Computed values

- an O vacancy with added S near the interface of amorphous Al2O3 on amorphous InGaZnO4, 0.6 Å into the amorphous Al2O3 from interface 1: DFT-r2SCAN (remark: one site in one model; includes a wider rearrangement of the stack; the same calculation in HSE06 missed its lab check) thermodynamic charge-state transition energy (+2/0) measured from the valence band top of amorphous InGaZnO4 1.16 eV
- an O vacancy near the interface of amorphous SiO2 on amorphous InGaZnO4, 2.2 Å into the amorphous InGaZnO4 from interface 1, at a site bonded to 1 Ga + 1 In + 1 Zn: HISS (remark: one site in one model; a metastable level in HSE06; the same calculation in HSE06 missed its lab check) thermodynamic charge-state transition energy (+1/0) measured from the valence band top of amorphous InGaZnO4 2.34 eV
- missing O atom near the interface of amorphous HfO2 with amorphous InGaZnO4, 1.4 Å into the amorphous InGaZnO4 from interface 1, at a site bonded to 1 Ga + 2 Zn: DFT-r2SCAN (remark: one site in one model; one charge is only metastable; the glass itself may hold the carrier; includes a wider rearrangement of the stack; the carrier is trapped on other atoms nearby; not converged with the cell's size; a lower structure may be missing; the same calculation in HSE06 missed its lab check) thermodynamic charge-state transition energy (+2/0) measured from the valence band top of amorphous InGaZnO4 2.33 eV